Task: estimate the PET-MAD-S 1.6 (machine-learned potential) result for a neutral Au vacancy (site 1 of 7) in intermetallic Au$_{14}$CuIn (space group Amm2) (32-atom cell, chemical potentials of the pure elements).
Answer: formation enthalpy 0.47 eV

Task: estimate the N12 result for a neutral F vacancy in cesium silver zirconium fluoride CsAgZrF$_6$ (space group P312) (54 atoms per supercell) (remark: doubtful).
Answer: total spin magnetic moment of the cell 0.000 Bohr magnetons and highest spin moment of any atom 0.000 Bohr magnetons

Task: estimate the r2SCAN+SOC result for Al replacing Ga in intermetallic Sc$_2$ZnGa (space group P4/mmm) (1 in every 8 substituted).
Answer: substitutional energy 0.39 eV

Q: What does AM05 give for the (110) surface of Mg3MoN4 (space group C2/m) (11.2 Å film)?
A: The ionization potential (IP) is 4.13 eV.

Task: estimate the HLE17 result for intermetallic Ba$_2$SrAg (100) (space group Pnma) (8.5 Å thick).
Answer: near-Fermi-level density of states (DOS, window half-width ≈ 0.2 eV) 1.383 states/eV per atom

Q: What does LDA give for a thin (010)-oriented layer of intermetallic IrRhAl$_4$ (~7 Å thick, indexed on the ordered crystal's axes, outermost Al replaced by Ni)?
A: The near-Fermi-level density of states (DOS, window half-width ≈ 0.2 eV) is 1.292 states/eV per atom, the spin polarization near the Fermi level is -22.08 % and the highest spin moment of any atom is 0.241 Bohr magnetons.

Task: estimate the PBEsol result for Ge replacing Pt in L12 SnPt$_3$ (space group Pm-3m) (1 in every 24 substituted).
Answer: near-Fermi-level density of states (DOS, window half-width ≈ 0.4 eV) 0.416 states/eV per atom

Task: estimate the HSE06 result for the (110) surface of La3AuS6 (space group P-1) (10.7 Å film) (remark: doubtful: the cells may differ in a second way, such as a distortion that only some of them made, so their differences needn't come from the stated change).
Answer: surface energy σ 0.56 J/m2

Task: estimate the HSE06 result for intermetallic Hf$_6$ReW$_2$Pt$_3$ (space group Cmmm).
Answer: calculated band-gap energy 0.00 eV

Q: What does MACE-MPA-0 (machine-learned potential) give for As replacing S (site 2 of 6) in AgP$_2$BiS$_6$ (space group P-1) (1 in every 24 substituted)?
A: The substitutional energy is 0.94 eV.

Task: estimate the MS1 result for Ga substituting for Ge in HfGeS (space group P4/nmm) (1 in 8) (remark: doubtful: it includes the strain energy of another functional's geometry).
Answer: substitutional energy -0.25 eV

Task: estimate the HSEsol result for the (11-20) surface plane of scandium indium sulfide ScInS$_2$ (space group P6$_3$/mmc) (3.7 Å thick).
Answer: calculated smallest valence-to-conduction band gap at the same k-point 3.064 eV

Q: What does r2SCAN-L give for a neutral Cd-on-Ga antisite defect in Ga$_2$CdSiO$_6$ (space group P-3m1) (40 atoms per supercell) (remark: doubtful)?
A: The total spin magnetic moment of the cell is 0.375 Bohr magnetons and the highest spin moment of any atom is 0.193 Bohr magnetons.

Q: What does r2SCAN give for the (110) surface of BaSr2Zn (space group P4mm) (8.5 Å film)?
A: The surface energy σ is 0.43 J/m2.

Q: What does DD-RSH-CAM give for a neutral S vacancy (site 3 of 6) in cadmium zinc sulfide Cd$_2$ZnS$_3$ (space group Cm) (36 atoms per supercell)?
A: The calculated largest E$_g$ near the Fermi energy is 2.816 eV and the calculated highest occupied to lowest unoccupied eigenvalue gap is 2.816 eV.

Q: What does HSE06+D3(BJ) give for Ge replacing Ga (site 2 of 4) in ordered GaSe$_{0.5}$S$_{0.5}$ (space group P-6m2) (1 in every 24 substituted) (remark: doubtful)?
A: The calculated largest E$_g$ near the Fermi energy is 0.767 eV and the total spin magnetic moment of the cell is 1 Bohr magnetons.

Task: estimate the PBEsol result for the (100) surface of Mg4Zr5 (space group I4/mmm) (14.1 Å film).
Answer: surface energy σ 1.62 J/m2

Task: estimate the r2SCAN+SOC result for Sn substituting for Ga (4-fold site) in YRh2Ga2 (space group Cmme) (1 in 12) (remark: doubtful: it includes the strain energy of another functional's geometry).
Answer: substitutional energy 0.43 eV

Task: estimate the HSE06 result for CsTlBr4 (space group P212121) (remark: doubtful).
Answer: calculated largest E$_g$ near the Fermi energy 3.280 eV

Q: What does HSE06 give for Ga replacing Zn in ordered Mg$_{0.5}$Zn$_{0.5}$S (space group P-4m2) (1 in every 8 substituted)?
A: The calculated largest E$_g$ near the Fermi energy is 2.658 eV, the calculated highest occupied to lowest unoccupied eigenvalue gap is 0.384 eV, the total spin magnetic moment of the cell is 0.996 Bohr magnetons and the highest spin moment of any atom is 0.310 Bohr magnetons.

Q: What does PBEsol give for a neutral K vacancy (site 1 of 2) in K2TiWN4 (space group I-4) (40-atom cell) (remark: doubtful: the moment doesn't fit the electron count, so bands are partly filled on this k-mesh)?
A: The total spin magnetic moment of the cell is 0.544 Bohr magnetons and the highest spin moment of any atom is 0.030 Bohr magnetons.

Q: What does r2SCAN+rVV10 give for a neutral Y vacancy in intermetallic YFePd$_6$ (space group P4/mmm) (32 atoms per supercell)?
A: The near-Fermi-level density of states (DOS, window half-width ≈ 0.4 eV) is 0.727 states/eV per atom, the spin polarization near the Fermi level is -25.59 %, the total spin magnetic moment of the cell is 18.64 Bohr magnetons and the highest spin moment of any atom is 3.638 Bohr magnetons.

Task: estimate the HSE06 result for the titanium tantalum niobium germanide TiTa$_2$Nb$_3$Ge$_3$ (space group R3).
Answer: calculated band-gap energy 0.00 eV

Task: estimate the HSE06 result for TiFeAl2 (space group F-43m).
Answer: lattice parameter a 5.939 Å, volumetric mass density 5.001 g/cm³, average nearest-neighbor distance ⟨d$_{NN}$⟩ 2.571 Å and avg. distance from Fe to its 8 NNs 2.571 Å

Task: estimate the HSEsol result for fluorite NpO$_2$ (110) (9.4 Å thick) (remark: doubtful: it includes the strain energy of another functional's geometry).
Answer: surface energy σ 1.47 J/m2

Task: estimate the mBJ result for a neutral Nb vacancy in half-Heusler NbIrGe (space group F-43m) (24-atom cell) (remark: doubtful).
Answer: total spin magnetic moment of the cell 0.333 Bohr magnetons and highest spin moment of any atom 0.063 Bohr magnetons

Task: estimate the r2SCAN result for the (010) surface plane of magnesium yttrium telluride MgY$_2$Te$_4$ (space group C2/m) (4.3 Å thick).
Answer: ionization potential (IP) 6.14 eV

Task: estimate the r2SCAN+rVV10 result for CoNi2Al2 (space group I4/mmm) (remark: doubtful).
Answer: near-Fermi-level density of states (DOS, window half-width ≈ 0.2 eV) 0.475 states/eV per atom

Task: estimate the PBEsol+DMFT result for the titanium aluminum indium oxide Ti$_6$AlInO$_2$ (space group Amm2).
Answer: max. long-lived d moment (PM state) 0.251 Bohr magnetons, maximum instantaneous local moment of a d shell 1.654 Bohr magnetons and quasiparticle mass enhancement 1.278

Q: What does HSE06+D3(BJ) give for Si substituting for Bi in rhombohedral Bi2Te3 (space group R-3m) (1 in 14)?
A: The calculated largest E$_g$ near the Fermi energy is 0.634 eV and the calculated highest occupied to lowest unoccupied eigenvalue gap is 0.000 eV.
When undoped Bi2Te3 (R-3m) is measured, the band gap is 0.15 eV (0 K).

Task: estimate the r2SCAN result for intermetallic Mo$_2$Mn$_3$Co (space group R-3m).
Answer: near-Fermi-level density of states (DOS, window half-width ≈ 0.4 eV) 1.113 states/eV per atom, polycrystalline shear modulus in the Voigt-Reuss-Hill approximation 139.7 GPa, VRH Young's modulus 363.0 GPa, elastic stiffness coefficient c$_{11}$ 511.5 GPa, elastic stiffness coefficient c$_{12}$ 214.2 GPa and elastic stiffness coefficient c$_{13}$ 192.9 GPa

Task: estimate the r2SCAN result for a thin (100)-oriented layer of intermetallic Rh$_6$CoPt$_2$ (~11 Å thick, indexed on the ordered crystal's axes, outermost Rh replaced by Ir) (remark: doubtful).
Answer: electron work function 5.06 eV